r²SCAN+rVV10 gives an I atom (bonded to 3 W of the surface; one of 2 alike) of reacted SiH2I2 (split into SiH2 (on W) and 2 × I (on W)) on bare W(110) (coverage 0.88 per nm²) (remark: other products may be lower) a distance from I to the nearest surface W atom of 2.80 angstrom, a longest I–W bond length to the surface of 2.87 angstrom and a Δz above the uppermost heavy atom of the adsorbate-free surface of 2.3 angstrom.